Calculated properties

When near-interface regular Al–O bond, a-Al2O3 on a-InGaZn4O7 (1.3 Å into the amorphous Al2O3 from interface 2, total charge 0, reaction: among the atoms of Al-O + HF, a step that breaks Ga-O, In-O, Zn-F, Zn-O, O-Al, O-H, Al-O and Al-O and forms In-O, Zn-O, O-Al, O-H, O-Al, Al-O, Al-F and Al-F) is calculated with r2SCAN + harmonic transition-state theory (remark: one path at one site in one model; a more direct path may be much lower; more than one step, with one saddle converged; only H's modes are counted, with one too many at the saddle; no tunnelling; not checked against measurements), the hydrogen-to-deuterium isotope effect on the forward reaction rate at 125 °C is 0.9, the hydrogen-to-deuterium isotope effect on the forward reaction rate at 400 °C is 0.9, the deuterium kinetic isotope effect (k_H/k_D) for the backward reaction at 125 °C is 1.1 and the deuterium kinetic isotope effect (k_H/k_D) for the backward reaction at 400 °C is 1.0.